Calculated properties

Rh3Ti with 6% V substituted for Ti was studied in VASP (PBEsol), unrelaxed, where its γ_APB (glide plane) equals 473 mJ/m², its antiphase boundary energy γ_APB in the cross-slip plane equals 344 mJ/m² and its solute-induced lattice strain Δa/a equals -0.318 %. Al3Sc with 3.7% Hf substituted for Sc was studied in our DFT code (PBE), where its γ_APB (glide plane) equals 517 mJ/m², its antiphase boundary energy γ_APB in the cross-slip plane equals 381 mJ/m² and its solute-induced lattice strain Δa/a equals -0.114 %. Al3Li with 3% Ir for Al was studied in PBE, where its γ_APB (glide plane) equals 83 mJ/m², its antiphase boundary energy γ_APB in the cross-slip plane equals 93 mJ/m², its solute-induced lattice strain Δa/a equals -0.745 % and its site exchange energy Eex equals 0.20 eV.